Simulation summary

Calculations on La3Fe7Ga2 in R-3m with r2SCAN yield a largest spin moment within a sphere of 2.79 μB.

With r²SCAN+U, we obtain for GdMnSbO₆ in P312, no. 149 a largest spin moment within a sphere of 6.88 μB.

With r2SCAN, we obtain for ScCoSb in P6̄2m, no. 189 a largest spin moment within a sphere of 1.31 μB.

With r2SCAN, we obtain for CaTi2IrO8 in Cmmm a largest spin moment within a sphere of 0.89 μB.